According to r2SCAN meta-GGA, KRbCaZn2Se4 (space group Cm) (remark: without LO-TO splitting) has a highest Γ-point phonon frequency of 249 cm-1.
According to DFT (PBEsol), Al3 Pt1 Si2 Y3 (space group P-62m, no. 189) (remark: without LO-TO splitting) has a highest Γ-point phonon frequency of 342 cm-1.
According to rVV10, Ca1 Co1 Fe1 Si2 (space group I-4m2, no. 119) has a V/N of 15.3 Å3/atom.
At the r2SCAN meta-GGA level, Hg2Cd2S3Se (space group P3m1) shows a lowest optical-branch frequency at the BZ center (negative for an imaginary mode) of 21.04 cm-1, an average lattice thermal conductivity at 300 K of 1.554 W/mK, a lattice thermal conductivity perpendicular to the c axis at 300 K of 1.766 W/mK, a c-axis lattice thermal conductivity at 300 K of 1.131 W/mK and a lattice thermal conductivity (κ_xx + κ_yy + κ_zz)/3 at 300 K with one isotope per element of 1.568 W/mK.